wurtzite AlN with Sc on 41.7% of the cation sites ((0001) film at +1% biaxial strain, one quasi-random Al28Sc20N48 cell, single domain) was studied in r²SCAN+rVV10, where its clamped-ion elastic constant C33 equals 328 GPa.